Simulation summary

W₂ReO₉ [P4/mmm] by LAK => near-Fermi-level density of states (DOS, window half-width ≈ 0.4 eV) 0.142 states/eV per atom
Zr6BiSb [P-6m2] by SevenNet-l3i5 (machine-learned potential) (remark: without LO-TO splitting) => highest phonon wavenumber at q = 0 (without LO–TO splitting) 158 cm⁻¹